At the rev-vdW-DF2 level, BH adsorbed on Rh(211) shows a d(B_ads–Rh_surf), shortest of 2.03 angstrom, a d(H_ads–Rh_surf), shortest of 1.86 angstrom and an adsorbate B–H bond length of 1.48 angstrom.